DFT results

tetragonal Pd6NiAg (space group P4/mmm), -0.5% uniaxial strain parallel to [001] by PBEsol → density of states within about 0.2 eV of the Fermi level 1.522 states/eV per atom, spin polarisation near the Fermi level -40.10 %, largest spin moment on one atom 0.761 μB, magnetocrystalline anisotropy (positive for an easy axis) -0.011 meV/atom, magnetocrystalline anisotropy per volume (positive for an easy axis) -0.128 MJ/m³, orbital moment of the most magnetic element 0.099 μB
HfIr5Al4 (space group P4/mmm), +0.75% uniaxial strain along [001] by HSE06 → density of states within about 0.2 eV of the Fermi level 0.121 states/eV per atom
tetragonal MnCo3Pt2Ni2 (space group P-4m2), at p = 16 GPa by r²SCAN → density of states within about 0.2 eV of the Fermi level 0.541 states/eV per atom, spin polarisation near the Fermi level -49.40 %, largest spin moment on one atom 3.631 μB
tetragonal SrHfSb (space group I4/mmm) by LDA → density of states within about 0.2 eV of the Fermi level 0.875 states/eV per atom
hexagonal Sr2Ag2PSb (space group P-6m2), at p = 0.5 GPa by LDA → density of states within about 0.2 eV of the Fermi level 0.040 states/eV per atom
tetragonal Cr8Os (space group I4/mmm) by r²SCAN → density of states within about 0.2 eV of the Fermi level 0.864 states/eV per atom
orthorhombic TaV4Mo (space group Cmmm) by HISS → density of states within about 0.2 eV of the Fermi level 0.870 states/eV per atom
monoclinic Hf2MoSe6 (space group C2/m) by rev-vdW-DF2 → density of states within about 0.2 eV of the Fermi level 0.556 states/eV per atom, spin polarisation near the Fermi level 9.17 %, largest spin moment on one atom 0.632 μB